| Compound | Space group | System | Functional | Hole effective mass (harmonic mean over directions) [mₑ] | Energy relative to the Cm ordering [meV atom⁻¹] |
|---|---|---|---|---|---|
| BaSrY2O5 | P-1 | P-1 site ordering, fraction of unlike pairs = 100% | PBEsol | 1.386 | -2.985 |